{"formula": "Na₂RuSbO₆", "sg": "R3̄", "xc": "r²SCAN", "largest local moment [μ_B]": 1.40, "net magnetization [T]": 0.00, "energy advantage of parallel spin alignment over the best alternative arrangement [meV per magnetic atom]": -230}